[SG4] Nb4AlGeC2 (P-6m2): average volume per atom = 14.1 A^3/atom
[PBEsol] intermetallic Cd7Sn3 (C2/m): average volume per atom = 22.9 A^3/atom
[r2SCAN] AlGe (aluminum germanide) (Cm): average volume per atom = 20.8 A^3/atom
[r²SCAN+D3(BJ)] Bi2InO4F (C2/m): average volume per atom = 13.9 A^3/atom